Crystal	Space group	Case	Method	Remark	Specific surface energy [J/m²]
MgCd₄Se₅	I-4, tetragonal	(132) surface	r2SCAN+rVV10	-	0.51
ZrNi₃As₂	C2/m, monoclinic	(11-3) surface, nonmagnetic calculation	r2SCAN+rVV10	-	1.42
KCa(CO₃)F	P-6m2, hexagonal	(0001) surface	DFT (r2SCAN)	-	0.48
NdScSi	I4/mmm, tetragonal	(001) surface	DFT (PBEsol)	-	0.79
WSi	P4/nmm, tetragonal	(001) surface	DFT (r2SCAN)	-	2.51
Ni2Ga	P63/mmc	(11-22) surface, no spin	DFT (r2SCAN)	-	2.02
Sc₃Rh₄Ga	R-3m, rhombohedral	(11-20) surface	DFT (r2SCAN)	-	1.76
Ti₁₁ReB₂₄	R-3m, rhombohedral	(01-11) surface	DFT (r2SCAN)	-	3.00
huntite CaMg₃(CO₃)₄	-	(31-42) surface	DFT (r2SCAN)	-	0.86
In₂AlP₃	I-4m2, tetragonal	(116) surface	r2SCAN+rVV10	-	0.92
Sb2SiS4	R-3m	(10-11) surface	r2SCAN+rVV10	perhaps lowered by a distortion	0.18
Ag2BeGeS4	I-4	(100) surface	DFT (r2SCAN)	-	0.60
ZrAsSe	Immm	(010) surface	DFT (r2SCAN)	-	0.64
YB12	Fm-3m	(311) surface	DFT (r2SCAN)	-	2.95
Sc3Rh2Hg3	P-62m	(10-10) surface	DFT (r2SCAN)	-	1.28
Lu₂Hf₂O₇ pyrochlore	-	(111) surface	DFT (r2SCAN)	-	0.97
Sb2SiTe4	R3m	(11-20) surface	r2SCAN+rVV10	-	0.48
K₂SnTe₃	P-1, triclinic	(110) surface	DFT (r2SCAN)	-	0.11
HgBiSb	C2/m, monoclinic	(001) surface	r2SCAN+rVV10	-	0.34
Nb₄CrSi₃	I4/mcm, tetragonal	(210) surface	DFT (r2SCAN)	-	2.50
LaOs₄Sb₁₂	Im-3, cubic	(100) surface	r2SCAN+rVV10	-	1.20
Pt₅GaP	P4/mmm, tetragonal	(001) surface	DFT (r2SCAN)	-	1.41
Pd₃S₈	R-3, rhombohedral	(10-11) surface	RPBE	-	0.08
C14 Laves phase ZrTc₂	-	(11-22) surface	DFT (r2SCAN)	-	2.68
6H-Ba₃InRu₂O₉	-	(10-10) surface	DFT (r2SCAN)	may be polar	1.38
ScCu4Sn	F-43m	(311) surface	DFT (r2SCAN)	-	1.17
AuBe	P2₁3, cubic	(100) surface	DFT (r2SCAN)	-	1.15
Mo₃Ni₂N	P4₁32, cubic	(210) surface, nonmagnetic calculation	DFT (r2SCAN)	-	2.95
Ag6SiO4(SO4)	I41/amd	(213) surface	DFT (r2SCAN)	-	0.62
InGaTe	I41md	(101) surface, another cut	DFT (r2SCAN)	-	0.46
Li₄CaP₂	R-3m, rhombohedral	(0001) surface	DFT (r2SCAN)	-	0.52
TiAsTe	Immm, orthorhombic	(011) surface	DFT (r2SCAN)	-	0.35